Computed values

Task: estimate the r2SCAN+rVV10 result for a Zr atom (bonded to 4 I) of gaseous zirconium tetraiodide (ZrI4) (free molecule).
Answer: bond length Zr-I 2.69 Å

Task: estimate the transition-state theory on HSE06-D3(BJ)//r2SCAN+rVV10 result for the reaction N-[C2H6ClSi]* + Ru(EtCp)2 → N-Ru(EtCp)* + [C2H6ClSi]EtCp (Ru(EtCp)2 = bis(ethylcyclopentadienyl)ruthenium) at a full inhibitor layer of dichlorodimethylsilane (bound by SiMe2Cl2 + H* → SiC2H6Cl* + HCl; 2.6 per nm²), less one molecule per cell, on a-Si$_3$N$_4$ surface bearing 4.3 NH$_2$ groups and 4.3 NH groups per nm² (in-plane cell area 1.16 nm², pressure of the gas 10 Pa) (remark: not checked against measurements; from a constrained structure, not a true saddle; its edge-sharing tetrahedra may be unusually reactive; one patch of a glass that a learned potential made; the slab has a lower form; with estimated vibrations).
Answer: log10 of the rate constant of the reaction from the adsorbed state in s⁻¹ (250 °C) -46.4

Q: What does r2SCAN+rVV10 give for the reaction O-AlMe2* + N2H4 → O-AlMe(NHNH2)* + CH4 (co-reactant's ligand exchange; following O-H* + AlMe3 → O-AlMe2* + CH4; the grafted Al is bonded to one O and one OH of the surface) on α-cristobalite SiO$_2$(101) with single silanols (one OH per surface Si) at 4.9 per nm² (surface supercell of 1.63 nm²)?
A: The lower bound on the transition state's imaginary frequency is 713 cm-1.

Q: What does r²SCAN give for substitutional F on the O site in amorphous In-Ga-O (In:Ga = 1:5) (3-fold O site, pre-defect distances 1.85/1.86 Å to Ga and 2.18 Å to In) (remark: a learned potential made the glass; not checked against measurements; one site in one model)?
A: The reaction energy of filling the O vacancy (negative if favourable) (from ½F2, charge 0 when empty and +1 when filled, Fermi level at the conduction band minimum) is -4.34 eV and the reaction energy of filling the O vacancy (negative if favourable) (from ½F2, charge +2 when empty and +1 when filled, Fermi level at the conduction band minimum) is -5.56 eV.

Task: estimate the PBE0-D3(BJ)//ωB97X-D3(BJ) result for the splitting of a free CoI(CO) molecule into neutral Co(CO) and I fragments (remark: not checked against measurements).
Answer: bond dissociation energy at 0 K 3.59 eV

Q: What does ωB97M-V/C-PCM//B3LYP-D4 give for OH⁻ attack on a Si(OH)$_2$F-OSiH$_3$ cluster representing SiO$_2$ with Si–O bond rupture in aqueous medium (plus 2 explicit H2O, etchant conc. 1 M, proceeding associatively) (remark: this method missed its lab check)?
A: The Gibbs energy of the reactant complex relative to the separated reactants (25 °C) is -44.5 kJ/mol, the Gibbs energy of the first transition state relative to the separated reactants (Si-O forms, 25 °C) is 6.3 kJ/mol, the Gibbs energy of the intermediate relative to the separated reactants (adduct, 25 °C) is -48.5 kJ/mol, the Gibbs energy of the second transition state relative to the separated reactants (Si-O breaks, 25 °C) is -15.1 kJ/mol and the Gibbs energy of the product complex relative to the separated reactants (25 °C) is -44.0 kJ/mol.

Task: estimate the r2SCAN+rVV10 result for polar orthorhombic Hf$_{0.5}$Zr$_{0.5}$O$_2$ with Ce substituting for 6.25% of the cations (stress-free, one Hf$_{15}$Zr$_{15}$Ce$_2$O$_{64}$ SQS, monodomain, 1 = long axis, 3 = polarization direction with fluorite as the nonpolar reference) (remark: not checked against measurements).
Answer: piezoelectric constant d33 -2.7 pm/V, piezoelectric constant d31 -2.3 pm/V, piezoelectric constant d32 -2.5 pm/V, piezoelectric constant d15 -2.3 pm/V, piezoelectric constant d24 7.6 pm/V and piezoelectric constant d33,f of a clamped film (along c) -4.28 pm/V

Q: What does r2SCAN+rVV10//rev-vdW-DF2 give for the reaction WO* → W* + O* on Si-terminated tetragonal WSi2(112) (remark: the same calculation in rev-vdW-DF2 missed its lab check; the saddle has no imaginary mode on a rigid slab; a much lower path may exist)?
A: The activation barrier from the adsorbed reactant is 1.69 eV.

Q: What does ωB97M-V//ωB97X-D3(BJ) give for gaseous Mo(C2Me2)(CO)3 (name: (2-butyne)tricarbonylmolybdenum) (remark: not checked against measurements)?
A: The adiabatic ionization energy is 6.92 eV.

Task: estimate the CCSD(T)//ωB97X-D3(BJ) result for the splitting of a free AsO$_2$I molecule into neutral AsOI and O fragments (remark: not checked against measurements).
Answer: bond dissociation energy at 0 K 3.08 eV

Q: What does PBEsol on r2SCAN geometries give for interstitial O (1.7 Å into the monoclinic HfO2(010) from the electrode's outer plane; nearest its centre are O at 0.0 Å, Ti at 1.9 Å and Hf at 2.0 Å) in a stack of monoclinic HfO$_2$(010) sandwiched between TiN(001) electrodes with an excess of 3.7 O atoms/nm² (remark: atoms' shifts narrowly missed their lab check; one small model of the interface; includes a wider rearrangement of the stack)?
A: The initial-state Hf 4f binding-energy shift caused by the defect (one atom 3.6 Å from the defect's centre) is -0.03 eV and the initial-state N 1s binding-energy shift caused by the defect (one atom 3.6 Å from the defect's centre) is -0.05 eV.

Q: What does LAK on r2SCAN geometries give for an In atom (bonded to 5 O; to 6 O without the defect; 3.27 Å from the defect) at an O vacancy holding one H (charge -1; as H on metal; the missing O was bonded to 2 In and 1 Zn; nearest metals In at 1.9 Å, Zn at 2.2 Å, In at 2.2 Å, Ga at 3.3 Å and Ga at 3.6 Å) in amorphous InGaZnO4 (remark: such values missed their lab check, which had only other elements; a learned potential made the glass; it may ionize in a larger cell; metals trap two of the electrons, and in HSE06 such forms are almost never as stable as charge +1; includes a lasting rearrangement of the glass)?
A: The quadrupole coupling C_Q of ¹¹⁵In is -174 MHz.